Task: estimate the HISS + one-dimensional multiphonon theory with HSE06 coupling result for a pair made of N at an interstitial site and H at an interstitial site (N(i)–H(i)) in monoclinic hafnium oxide in P21/c (total magnetic moment 1 μB for q = +1 and 0 μB for q = 0, metastable configuration at q = 0) (remark: one charge is never the lowest (negative U); other routes probably dominate; such values missed their lab check badly, and real capture can be far faster).
Answer: direct multiphonon electron capture cross-section at room temperature, charge state +1 1.4e-22 cm²

Task: estimate the r2SCAN + one-dimensional multiphonon theory with HSE06 coupling result for the Si self-interstitial (Si(i)) in 4H-silicon carbide (total spin moment of 1 μB in the -1 charge state and 0 μB in the -2 charge state) (remark: one charge is never the lowest (negative U); the carrier changes its orbital on the way; such values missed their lab check badly, and real capture can be far faster).
Answer: direct multiphonon electron capture cross-section at room temperature, charge state -1 6.5e-18 cm²

Q: What does r2SCAN + one-dimensional multiphonon theory with HSE06 coupling give for a pair made of a missing N atom and antisite Si on the N sublattice (v(N)–Si(N)) in beta-silicon nitride (at N sites with 3 Si neighbors (average 1.73 Å) and 3 Si neighbors (average 1.74 Å), spin moment 1 μB in the +1 charge state and 0 μB in the 0 charge state, with the +1 charge state in a metastable structure) (remark: such values missed their lab check badly, and real capture can be far faster)?
A: The direct NMP hole capture cross section, 300 K, charge state 0 is 1.3e-14 cm².

Task: estimate the r2SCAN + one-dimensional multiphonon theory with HSE06 coupling result for Pt at an interstitial site (Pt(i)) in wurtzite gallium nitride in P63mc (total spin moment of 0 μB in the +4 charge state and 1 μB in the +3 charge state) (remark: one charge is never the lowest (negative U); one charge would lose its carrier to a band; from an extrapolated curve; other routes probably dominate; depends on where the coupling is taken; such values missed their lab check badly, and real capture can be far faster).
Answer: direct multiphonon electron capture cross-section at room temperature, charge state +4 1.5e-23 cm²